First-principles data

BeZn4S2Se3 (R3m) was studied in MACE-MPA-0 (machine-learned potential), where its G_Hill equals 28.73 GPa, its VRH-averaged elastic modulus E equals 75.01 GPa, its elastic tensor component C11 equals 104.8 GPa, its elastic tensor component C12 equals 47.19 GPa, its elastic tensor component C13 equals 35.83 GPa and its elastic tensor component C33 equals 131.7 GPa.
ordered Sr0.5Ba0.5F2 (R-3m) was studied in PET-MAD-S 1.6 (machine-learned potential), where its G_Hill equals 30.80 GPa, its VRH-averaged elastic modulus E equals 79.99 GPa, its elastic tensor component C11 equals 104.8 GPa, its elastic tensor component C12 equals 46.98 GPa, its elastic tensor component C13 equals 45.16 GPa and its elastic tensor component C33 equals 111.0 GPa.